Calculated properties

We ran DFT (r2SCAN) on Mn11Cu2Ga7 (P4/mmm) (remark: the magnetic order is undecided) and found that its total magnetic moment per atom is 0.2 μB/atom.
When NiMnF6 (R-3) is calculated with r²SCAN+U fit to orders, mean field, the mean-field estimate of the Curie point from Jij fitted to spin-configuration energies is 63 K.
When chromium(II,III) fluoride (Cr2F5) (C2/c) is calculated with r²SCAN+rVV10, the total magnetic moment per atom is 0.0 μB/atom.
We ran r²SCAN+rVV10 on Cs5Co2Fe2O9 (P1) and found that its volume is 19 Å³ per atom.
We ran r²SCAN+rVV10 on EuCuScTe3 (Cmcm) and found that its shear modulus is 21 GPa and its tensile modulus is 56 GPa.
We ran hybrid DFT (HSE06) on MgMn2As2 (P-3m1) and found that its calculated electronic band gap is 1.5 eV.
We ran DFT (r2SCAN) on MnCoSi (P-62m) and found that its formation energy with respect to competing phases is 24 meV per atom and its N(EF) is 0.48 per eV per atom.
We ran r²SCAN+rVV10 on Cs3Cu7Se6 (Cm) (NSP calculation) and found that its formation energy per atom is -0.6 eV per atom.